With PBE, we obtain for trigonal Zn6SSe3Te2 (P3m1, no. 156) an a-axis length of 4.128 Å and a c-axis length of 20.21 Å.